Computed values

Cu5Pd2O8 in Immm, No. 71 by r2SCAN meta-GGA → volume 12.7 Å³ per atom
NaZrO(AsO4) in C2/c, No. 15 by r²SCAN+rVV10 → volume 13.3 Å³ per atom
LiMn2Se2S in Cmc21, No. 36 by r2SCAN meta-GGA → volume 23.2 Å³ per atom
LiRu2Cl6 in P-31m, No. 162 by r2SCAN meta-GGA → volume 20.2 Å³ per atom
Li2Co3MnO8 in R-3m by r²SCAN+U → volume 9.2 Å³ per atom
CsCoF5 in P4/m, No. 83 by r²SCAN+U → volume 17.1 Å³ per atom
Cs2NiO3 in C2/c, No. 15 by r²SCAN+U → volume 19.1 Å³ per atom
Mn5Fe2O4S4 in I-4m2, No. 119 by r2SCAN meta-GGA → volume 15.9 Å³ per atom
YbCd2P2 in P-3m1, No. 164 by r2SCAN meta-GGA → volume 21.8 Å³ per atom
Mn5Rh7Te2 in R-3m, No. 166 by DFT (PBE) → volume 15.1 Å³ per atom
BaTc2Ge2 in I4/mmm, No. 139 by r2SCAN meta-GGA → volume 22.0 Å³ per atom
BaNi2Ge2O8 in P-1, No. 2 by r2SCAN meta-GGA → volume 13.0 Å³ per atom